Computed values

## CdTe (space group Pmmn, #59), (001) surface plane, 13.8-Å-thick slab
DFT (PBEsol) results
computed VBM–CBM gap: 0.0 eV
expt.: bulk CdTe (sphalerite, F-43m): band gap 1.5 eV (at Γ)